Calculated properties

hybrid DFT (HSE06) run on Sn6GeSi9 [Cm], neutral vacant Sn site (site 1 of 6), 48-atom cell finished: calculated HOMO-LUMO energy gap ΔEHL = 0.000 eV
hybrid DFT (HSE06) run on Rb2LiAs [Cmcm], Cd-on-Li substitution, 1 in 8 finished: calculated largest Eg near the Fermi energy = 1.017 eV, calculated HOMO-LUMO energy gap ΔEHL = 0.000 eV
hybrid DFT (HSE06) run on Ta2Cr (001) [I4/mmm], 4.8 Å film finished: calculated VBM–CBM gap = 0.0 eV
HSE06+D3(BJ) run on V2TiMoS8 [Pmm2], Pb substituting for V (site 2 of 2), 1 in 4 finished: substitutional energy = 6.0 eV
DFT-PBEsol run on Cd3Hg2ZnSe6 [Pm], As substituting for Se (site 5 of 6), 1 in 12 finished: calculated HOMO-LUMO energy gap ΔEHL = 0.000 eV
r²SCAN-L run on NiAs-type ScTe (remark: doubtful: it includes the strain energy of another functional's geometry) finished: formation energy per atom = -1.3 eV atom⁻¹
hybrid DFT (HSE06) run on La2Cu2O5 [Pbam], B-on-Cu substitution, 1 in 8 finished: N(E) within ~0.4 eV of EF = 0.120 states/eV per atom
DFT (r2SCAN) run on MgZr2Mo (110) [P4/mmm], 7.2 Å film finished: electron work function = 4.1 eV
TM run on Cu8P [I4/mmm], (100) surface, 15.1 Å film finished: N(E) within ~0.2 eV of EF = 0.351 states/eV per atom
HSE12s run on Sr2Ru2O7 [I4_1/amd] finished: largest local magnetic moment (spin contribution) = 1.870 Bohr magnetons
N12-SX run on SrCaSn, thin (110)-oriented layer, about 11 Å thick finished: CBM depth below vacuum = 2.4 eV
PET-OMat-S (machine-learned potential) run on Fe4Co3Ni9 [R-3m] finished: shear modulus (VRH average) = 95.22 GPa, Young's modulus (Voigt–Reuss–Hill average) = 240.8 GPa, elastic stiffness coefficient c11 = 329.8 GPa, elastic stiffness coefficient c12 = 108.6 GPa, elastic stiffness coefficient c13 = 75.65 GPa, elastic stiffness coefficient c33 = 354.8 GPa
SG4 run on Lu2S2Te [Immm], (010) surface, 5.2 Å film finished: calculated minimum vertical band gap = 2.406 eV
WC run on Sc2InN3 [Pmmn], (010) surface, 9.1 Å film finished: calculated minimum vertical band gap = 1.302 eV
DFT (r2SCAN) run on Pb2Ti4O9F2 [C2/m], neutral Pb interstitial, 34-atom cell finished: largest atomic shift in the host crystal = 1.098 Å
DFT-PBEsol run on LiO [P4_2/mnm], Mg-on-Li substitution, 1 in 16 finished: calculated HOMO-LUMO energy gap ΔEHL = 0.051 eV
HISS run on HfTiMo2N2 [Pm], neutral Hf interstitial, 24-atom cell (remark: doubtful: the average over energy may be far from the value at the Fermi level itself, and can even change the other way) finished: N(E) within ~0.4 eV of EF = 0.292 states/eV per atom
hybrid DFT (HSE06) run on YZnGeN3 [Cc], neutral vacant Zn site, 36-atom cell finished: calculated largest Eg near the Fermi energy = 1.557 eV, calculated HOMO-LUMO energy gap ΔEHL = 1.517 eV, total magnetization of the cell = 2 Bohr magnetons, largest local magnetic moment (spin contribution) = 0.637 Bohr magnetons
DFT-PBEsol run on MgZn2N2 (10-11) [P-3m1], 5.1 Å film finished: CBM depth below vacuum = 3.6 eV
r²SCAN+SOC run on LaAu2Ge2 [I4/mmm], neutral vacant La site, 25-atom cell, from the pure elements (remark: doubtful: it includes the strain energy of another functional's geometry) finished: E_form = 4.4 eV
DFT-PBEsol run on InGa2AlO6 (001) [C2/c], 10.4 Å film finished: IP = 6.7 eV
hybrid DFT (HSE06) run on CaCo2B2N [I4/mmm] finished: net magnetization = 0.2 μB per atom
HISS run on TaSn4Se10 [P-3m1], neutral vacant Sn site (site 2 of 2), 45-atom cell (remark: doubtful: the cells may differ in a second way, such as a distortion that only some of them made, so their differences needn't come from the stated change) finished: N(E) within ~0.4 eV of EF = 0.071 states/eV per atom
hybrid DFT (HSE06) run on Cd2GeAs4 [Pnma], Pd-on-Cd substitution, 1 in 8 (remark: doubtful) finished: calculated largest Eg near the Fermi energy = 0.353 eV, calculated HOMO-LUMO energy gap ΔEHL = 0.353 eV